First-principles data

r²SCAN with HSE06 band edges predicts that a missing N atom in triclinic Ca$_4$TiN$_4$ in P$\bar{1}$ (site 2i at 0.03 0.29 0.89, in the growth that favours it most) (remark: further charges may be stable) has a defect formation energy at the valence band maximum (q = +3) of -2.90 eV, a defect formation energy at the valence band maximum (q = +2) of -1.99 eV, a defect formation energy at the valence band maximum (q = +1) of -1.10 eV, a defect formation energy at the valence band maximum (q = 0) of 1.20 eV and a defect formation energy at the valence band maximum (q = -1) of 4.28 eV.
PBE0 gives a substitutional Al impurity at the Si site neighboring a substitutional La impurity at the Zr site in zircon (ZrSiO$_4$) (remark: the host may rearrange around Al_Si–La_Zr(+1)) a pair binding energy (isolated defects minus complex) for (Al$_\text{Si}$-La$_\text{Zr}$)$^{+}$ formed from Al$_\text{Si}^{+}$ + La$_\text{Zr}^{0}$ of 0.64 eV.
HSE gives a (101) slab of tetragonal Cu$_2$MgGeTe$_4$ in I$\bar{4}$2m (top layer a half-occupied layer of Mg, then Te, from the bulk band edges) an IP of 5.53 eV.
r²SCAN with HSE06 band edges gives interstitial H in ferroelectric LiNbO3 in R3c an E$_{ZPL}$ (hole capture, initial charge 0) of 4.32 eV, a relaxation energy for hole capture in charge state 0 of 0.68 eV, a ⟨ħω⟩ (h⁺ capture, initial q = 0) of 89 meV, a S (Huang–Rhys, lower bound) for h⁺ capture at q = 0 of 7.7, a classical hole capture barrier (q = 0) of 4.84 eV and a luminescence band maximum for radiative capture of a hole by the defect with charge 0 of 3.63 eV.
r²SCAN with HSE06 band edges predicts that a missing Sr atom in orthorhombic strontium orthogermanate in Fddd has a (2−/−) CTL above the VBM of 2.27 eV and a (2−/−) CTL below the CBM of 2.96 eV.
r²SCAN+rVV10 gives CrSbSe3 in Pnma an E$_f$ of -0.59 eV atom⁻¹.
HSE gives a (103) slab of tetragonal AgIn$_5$Te$_8$ in P$\bar{4}$2m (top layer 2 Te, then In, from the bulk band edges) an electron affinity χ of 4.58 eV.
r²SCAN with HSE06 band edges predicts that a missing O atom in monoclinic TiSnO$_4$ in Cm (site 2a at 0.12 0 0.78) (remark: further charges may be stable) has a (+/2+) CTL above the VBM of 3.19 eV and a (+/2+) CTL below the CBM of 0.48 eV.